MgCoO2 (Cm), +0.5% biaxial strain in the (100) plane
functional: PBE
lattice constant a: 5.625 angstrom
lattice parameter b: 3.291 angstrom
c-axis lattice parameter: 5.181 angstrom
density: 3.991 g/cm³
nearest-neighbor distance averaged over all atoms: 1.959 angstrom
shortest Co–neighbor distance in the first coordination shell: 1.952 angstrom

Cu3Se2Te (No. 156), (0001) biaxial strain, ε = +1%
functional: PBEsol
remark: doubtful
relative change in the (0001) interplanar spacing: -0.601 %

OsHfSi (No. 189), uniaxial [11-20] strain of -2.4%
functional: PBEsol
energy difference ΔE with respect to the unstrained lattice: 9.244 meV atom⁻¹
σ (uniaxial, tension positive): -7.995 GPa

Ti3CaBa2O9 (No. 65), shear strain of +1.2% between the [001] and [100] directions
functional: r²SCAN
remark: doubtful: the result may have an error that comes from the set-up or the analysis
electron effective mass m*: 0.62 m0

Cu2AsBr (No. 160)
functional: MACE-MPA-0 (machine-learned potential)
remark: doubtful: it relaxed to a cell whose proportions differ from the given one's by over 8%
elastic constant C11: 40.30 GPa
elastic constant C12: 26.78 GPa
elastic constant C13: 30.53 GPa
elastic constant C33: 75.59 GPa
elastic constant C44: 7.04 GPa

GeBiSb3Te7 (P3m1), -2.4% uniaxial strain along [1-100], other dimensions held
functional: PBE0@PBE
remark: doubtful: the step to a band edge, which was taken from another method's bands, may not hold here
theoretical min. direct gap: 0.664 eV

HgPbS2 (No. 156)
functional: rVV10
density: 6.260 g/cm³
nearest-neighbor distance averaged over all atoms: 2.668 angstrom
lattice constant a: 4.281 angstrom
c-axis lattice parameter: 7.886 angstrom
average distance from the S site to its first coordination shell: 2.695 angstrom

AlIn2N3 (No. 156), (0001)-plane biaxial strain: +2%, cell clamped out of plane
functional: PBEsol+D3
electron effective mass m*: 0.07 m0

TiNi4SiO8 (No. 216)
functional: RPBE
electron effective mass m*: 1.88 m0

Ta3Zr3C4 (No. 156)
functional: PBE
remark: doubtful
density of electronic states g(E) within roughly 0.2 eV on either side of the Fermi level: 0.618 states/eV per atom

rutile manganous fluoride (No. 136), (001) biaxial strain, ε = +3.6%
functional: PBEsol
remark: not the ground state; doubtful
theoretical band gap: 1.02 eV
lab value: unstrained MnF2 (rutile, P42/mnm): band gap 9.0 eV

BST 50/50 (No. 160), (0001) biaxial strain, ε = +1%
functional: rigid-ion Morse (force field)
remark: doubtful
energy difference ΔE with respect to the unstrained lattice: 2.893 meV atom⁻¹
avg. in-plane stress (+ = tension): 3.632 GPa